Simulation summary

RhGa3(100) surface (P42/mnm), 6.5 Å slab / DFT (r2SCAN) / surface energy 1.49 J/m²
AuHS (Aem2), two-dimensional structure, thickness of 2 layers / HSE06+D3 / theoretical band gap 2.96 eV